First-principles data

At the rev-vdW-DF2 level, the band of the bend of OH bonded to La and Si (mixed with the Si-O stretch of OH bonded to La and Si; the 2nd highest in wavenumber of 3 such; one mode per cell) at the reacting site after the step La-O-H* + HfCl4 → La-O-HfCl3* + HCl (earlier: LaCp3 binds at O-H and loses Cp as CpH, then H2O replaces the grafted group's Cp with OH, releasing CpH (twice)) on low-cristobalite SiO₂(101) (single-silanol coverage: 4.9 nm⁻²) (supercell cross-section 1.6 nm²) (remark: such values missed their lab check in r2SCAN+rVV10; the product may have lower forms) shows a harmonic wavenumber of 912 cm^-1.
At the HSE level, the H–W complex (Hᵢ–W_Hf) in baddeleyite-type hafnium oxide (charge -1, spin 1, about C1 symmetry, nucleus: W with 1 H at 1.64 Å and 7 O at 2.01 to 2.67 Å, part of the defect and with the most spin) (remark: transition-metal guests' couplings missed their lab check; the orbital term is left out, and may be large; the isotropic part lacks core polarization; in a test radical the isotropic part was over 25% off the all-electron value) shows an axial hyperfine parameter b for ¹⁸³W (with A∥ = a + 2b) of 12.2 MHz.